First-principles data

| compound | system | method | remark | result |
|---|---|---|---|---|
| OH-terminated m-ZrO2(-111) (4.5 bridging OH nm⁻²) | C atom (bonded to 2 H, O and C) of intact adsorbed SiMe3(OEt), surface concentration Γ = 0.75 nm⁻² | HSE06 ΔSCF on r2SCAN+rVV10 geometries | its lab check passed, but had no case like this; a bond of the surface opens | binding energy Eb of the carbon 1s level with respect to the vacuum level of the surface without adsorbates (calibrated to one measured line) 291.89 eV |
| amorphous In-Ga-Zn oxide (In:Ga:Zn = 1:3:2) | O atom (bonded to 2 Ga and 1 Zn; 3.90 Å from the defect) at an O vacancy holding two H (charge 0; as two H on metals; the missing O was bonded to 2 Ga and 2 Zn; nearest metals Zn at 1.9 Å, Ga at 2.0 Å, Ga at 2.1 Å, Zn at 2.4 Å and Zn at 3.4 Å) | DFT (r2SCAN) | such values missed their lab check; a learned potential made the glass | ¹⁷O C_Q 5.39 MHz; η (EFG) 0.51 |
| uncovered (10-10) surface of hexagonal wurtzite-type ZnO | ordered monolayer of the thiol C2H6S (R-SH → RS* + H*, R = ethyl, H* on a surface anion) | optB88-vdW on rev-vdW-DF2 geometries | this kind of calculation missed its lab check | grafting density giving the lowest per-molecule energy (of 2.98, 3.98 and 4.47) 2.98 molecules/nm² |
| (2×2) phase of fcc-site O on Ir(111) at 1/4 ML coverage | W atom (bonded to O and 4 Cl, and to O of the surface) of intact adsorbed WOCl4, surface concentration Γ = 0.98 nm⁻² | PBEsol ΔSCF on r2SCAN+rVV10 geometries | not checked against measurements; partly dissociated, with a bond stretched by over 18%; at best metastable, as a reacted form is lower; a bond of the surface opens; less sure for a transition metal in a compound | work-function-corrected W 4f7/2 binding-energy shift (φ of the adsorbate-free surface added) relative to W coordinated by O and 4 Cl in the free WOCl4 molecule -3.40 eV |
| solid Pt(cod)(Me)Br | crystalline molecular solid of P212121 symmetry, 4 formula units per primitive unit cell | r2SCAN+rVV10//rev-vdW-DF2 | the same calculation in rev-vdW-DF2 missed its lab check on differences between like compounds | magnitude of the static lattice energy (vibrations neglected) 117.2 kJ mol⁻¹; molar sublimation enthalpy Δ_subH_m(298 K) 113.7 kJ mol⁻¹ |
| gas-phase dissociative electron attachment e⁻ + NiMe2(cod) → NiMe(cod) + CH3⁻ | cod: 1,5-cyclooctadiene | PBE0-D3(BJ)//ωB97X-D3(BJ) | not checked against measurements | thermodynamic energy threshold E_thr at 0 K 1.72 eV |
| H-terminated Si(111) with 5.2 H per nm² replaced by Br | one impact of a neutral 25 eV Ar atom, normal incidence, aimed 0.1 Å from the highest Si atom, on a line passing 0.11 Å from an H 1.5 Å above the top and 0.10 Å from an Si at the top, slab at 0 K, depths below the host's highest atom, negative above it | r2SCAN molecular dynamics | one trajectory, not a mean | instantaneous separation r between the projectile and its nearest neighbour at 1.2 fs 2.95 angstrom; instantaneous separation r between the projectile and its nearest neighbour at 7.1 fs 2.31 angstrom; instantaneous separation r between the projectile and its nearest neighbour at 13 fs 1.74 angstrom; instantaneous separation r between the projectile and its nearest neighbour at 19 fs 1.34 angstrom; instantaneous separation r between the projectile and its nearest neighbour at 22.1 fs 1.27 angstrom; instantaneous separation r between the projectile and its nearest neighbour at 26.5 fs 2.04 angstrom |
| SiO2 on the polar faces of GaN | N vacancy with added O (charge +1; 1.3 Å into the GaN from the interface at the Ga face (0001) of GaN; nearest its centre are O at 0.0 Å, Ga at 2.0 Å and Ga at 2.1 Å) in a stack | PBEsol on HSE06 geometries | atoms' shifts narrowly missed their lab check; one small model of the interface | initial-state N 1s BE shift due to the defect for the atom with the higher of 2 distinct values 3.2 Å from its center 0.62 eV; initial-state O 1s XPS shift produced by the defect at a single atomic site 3.2 Å from its center 0.67 eV; initial-state N 1s BE shift due to the defect for the atom with the lower of 2 distinct values 3.3 Å from its center 0.45 eV; initial-state N 1s BE shift due to the defect for the atom with the higher of 2 distinct values 3.3 Å from its center 0.53 eV |
| the aqueous oxidation of the Ga-P bond of Ga(OH)2(H2O)-PH2 (a cluster model of GaP) by H2O2 | no further explicit waters, etchant at 1 mol/L, multistep oxidation | r2SCAN-D4/SMD//B3LYP-D4 | this method missed its lab check; the change with temperature is unreliable; B3LYP-D4 and ωB97M-V disagree, so the saddle may be misplaced; the metal has fewer neighbors than in many solids, so may react far more easily than its film; the metal may hold too few waters; ωB97M-V's barriers on metals are below measured ones | log10 of the per-bond transition state theory rate in s⁻¹ at 80 °C in 1 M etchant 1.8 |
| complex of one oxygen vacancy and 2 fluorine atoms near the interface of orthorhombic-phase Hf0.5Zr0.5O2(100) on amorphous Al2O3 | distance from interface 1 into the amorphous Al2O3: 0.7 Å | HISS | one site in one model; a lower structure may be missing; not checked against measurements | total binding energy with respect to 2 isolated F atoms (positive = stable), with the charge state held at +2 6.05 eV; binding energy (positive if bound) relative to 2 free F atoms (Fermi level at the VBM of orthorhombic Hf0.5Zr0.5O2) 6.05 eV; binding energy (positive if bound) relative to 2 free F atoms (Fermi level at mid-gap of orthorhombic Hf0.5Zr0.5O2) 8.50 eV |
| a-InZnO (In:Zn = 2:1) | In atom (bonded to 5 O; 3.20 Å from the defect) at an O vacancy (charge +2; the missing O was bonded to 3 In; nearest metals In at 1.9 Å, In at 2.2 Å, In at 2.5 Å, In at 3.0 Å and In at 3.2 Å) | LAK on r2SCAN geometries | such values missed their lab check, which had only other elements; a learned potential made the glass | ¹¹⁵In NMR quadrupolar coupling parameter C_Q 338 MHz |
| CHCCHCHCHO/Pt(111) adsorption system | - | optB88-vdW//rev-vdW-DF2 | the same calculation in rev-vdW-DF2 missed its lab check on binding energies | ΔG of adsorption at 200 °C and a pressure of 10 Pa, harmonic adsorbate model -1.47 eV; ΔG of adsorption at 300 °C and a pressure of 10 Pa, harmonic adsorbate model -1.14 eV; ΔG of adsorption at 400 °C and a pressure of 10 Pa, harmonic adsorbate model -0.82 eV |